Computed values

Ru(CH3NC(CH3)NCH2)(Me-amd)(CO)2 adsorbed on Ru(0001), Me-amd: N,N'-dimethylacetamidinate
functional: rev-vdW-DF2
remark: some starts fell apart, so it may be short-lived
longest Ru-N bond length in the adsorbate: 2.21 Å
longest C-O bond length in the adsorbate: 1.20 Å

an adatom of Na on free-standing monolayer 1T-SnS2
functional: r2SCAN+rVV10
remark: depends on the cell's size; not checked against measurements
uncharged-defect formation energy (μ_Na from bulk bcc Na): -1.37 eV

[Ti(OH)(H2O)5]²⁺ dissolved in water, octahedral, one unpaired electron
functional: B3LYP-D4/C-PCM with no outer waters
Ti–OH distance: 1.819 Å
shortest Ti–O(water) distance: 2.105 Å
max. titanium–water bond length r(Ti–Ow): 2.204 Å

rearranged form of amorphous SiO2 with F, one impact of a neutral 35 eV Ar atom, incident along the normal, aimed at a point 0.1 Å from the middle of the widest gap between the top atoms, on a line that passes 1.84 Å from F 0.5 Å below the top and 1.56 Å from O 1.2 Å below the top, slab at 0 K
functional: r2SCAN molecular dynamics
remark: not checked against measurements; one trajectory, not a mean; a learned potential made the glass
N_broken (slab bonds, final): 0.00